MgZr3P4 (space group Pm-3m) was studied in linear response in r²SCAN, where its e-ph coupling parameter λ from the r²SCAN meta-GGA equals 0.50.
cubic ScZr6NbN8 (space group Fm-3m, no. 225) was studied in linear response in r²SCAN, where its e-ph coupling parameter λ from the r²SCAN meta-GGA equals 1.07.
Within linear response in r²SCAN, tetragonal LiLaMg2 (space group P4_2/mmc, no. 131) is found to have an e-ph coupling parameter λ from the r²SCAN meta-GGA of 0.22.
Within linear response in r²SCAN, ErPtGa5 (space group P4/mmm) is found to have an e-ph coupling parameter λ from the r²SCAN meta-GGA of 0.60.
Within linear response in r²SCAN, tetragonal Cu5HgSn2Te4Se4 (space group P-42m, no. 111) is found to have an e-ph coupling parameter λ from the r²SCAN meta-GGA of 0.11.
Within linear response in r²SCAN, trigonal ordered Hf2Te0.5S0.5 (space group P-3m1, no. 164) is found to have an e-ph coupling parameter λ from the r²SCAN meta-GGA of 0.27.
B1 ScSe was studied in linear response in r²SCAN, where its e-ph coupling parameter λ from the r²SCAN meta-GGA equals 1.46.
Within linear response in r²SCAN, trigonal Ti2Pt9Sn (space group P-3m1, no. 164) is found to have an e-ph coupling parameter λ from the r²SCAN meta-GGA of 0.15.
orthorhombic WRhPt (space group Imm2, no. 44) was studied in linear response in r²SCAN, where its e-ph coupling parameter λ from the r²SCAN meta-GGA equals 0.42.
Within linear response in r²SCAN, hexagonal Sc3TiB8 (space group P6/mmm, no. 191) is found to have an e-ph coupling parameter λ from the r²SCAN meta-GGA of 0.26.
orthorhombic Sr2Pt2Au (space group Immm, no. 71) was studied in linear response in r²SCAN, where its e-ph coupling parameter λ from the r²SCAN meta-GGA equals 0.28.